1. ordered Li₀.₂₅Cs₀.₇₅Br₀.₂₅I₀.₂₅Cl₀.₅ (P4/mmm): HSE06@PBE theoretical band gap 4.44 eV